According to r²SCAN, sulfur on the oxygen site neighboring sulfur on the oxygen site in monoclinic hafnium oxide (charge +2, on the O site with 3 Hf at 2.04 to 2.14 Å) (remark: such values missed their lab check) has an initial-state O 1s binding-energy shift from the perfect crystal (one atom 3.6 Å from the defect's centre) of 0.41 eV, an initial-state O 1s binding-energy shift from the perfect crystal (mean over 2 atoms 3.7 Å from the defect's centre) of 0.57 eV, an initial-state O 1s binding-energy shift from the perfect crystal (one atom 3.9 Å from the defect's centre) of 0.36 eV, an initial-state O 1s binding-energy shift from the perfect crystal (one atom 4.1 Å from the defect's centre) of 0.47 eV and an initial-state O 1s binding-energy shift from the perfect crystal (one atom 5.2 Å from the defect's centre) of 0.75 eV.
At the r²SCAN level, silicon on the zirconium site neighboring tantalum on the zirconium site in m-zirconia (charge +1) (remark: such values missed their lab check) shows an initial-state O 1s binding-energy shift from the perfect crystal (one atom 2.8 Å from the defect's centre) of 0.23 eV, an initial-state O 1s binding-energy shift from the perfect crystal (one atom 3.1 Å from the defect's centre) of 0.32 eV, an initial-state O 1s binding-energy shift from the perfect crystal (one atom 3.4 Å from the defect's centre) of -0.28 eV, an initial-state O 1s binding-energy shift from the perfect crystal (one atom 3.6 Å from the defect's centre) of 0.62 eV, an initial-state O 1s binding-energy shift from the perfect crystal (one atom 3.7 Å from the defect's centre) of 0.09 eV and an initial-state O 1s binding-energy shift from the perfect crystal (one atom 3.8 Å from the defect's centre) of 0.37 eV.
At the r²SCAN level, aluminum on the zirconium site neighboring titanium on the hafnium site in HZO (HfZrO4) [Pc] (polar orthorhombic phase, Hf and Zr in alternate (001) planes, charge -1) (remark: such values missed their lab check) shows an initial-state O 1s binding-energy shift from the perfect crystal (one atom 3.0 Å from the defect's centre) of -0.55 eV, an initial-state O 1s binding-energy shift from the perfect crystal (one atom 3.2 Å from the defect's centre) of -0.28 eV, an initial-state O 1s binding-energy shift from the perfect crystal (one atom 3.4 Å from the defect's centre) of -0.33 eV, an initial-state O 1s binding-energy shift from the perfect crystal (one atom 3.7 Å from the defect's centre) of -0.31 eV, an initial-state O 1s binding-energy shift from the perfect crystal (one atom 3.9 Å from the defect's centre, the lower in value of 2 sorts there) of -0.24 eV and an initial-state O 1s binding-energy shift from the perfect crystal (one atom 3.9 Å from the defect's centre, the higher in value of 2 sorts there) of -0.14 eV.